Computed values

[r2SCAN] Ti vacancy in a stack of monoclinic HfO2(010) between TiN(001) electrodes with 7.5 more O per nm², electrode surface layer at interface 1, local coordination 5×N + 1×O, areal concentration 9.4×10¹³ cm⁻² (remark: one site in one model; includes another atom's leaving its site; includes a wider rearrangement of the stack; not checked against measurements): defect formation energy with E_F at the electrode Fermi level, relative to bulk hcp Ti = 4.46 eV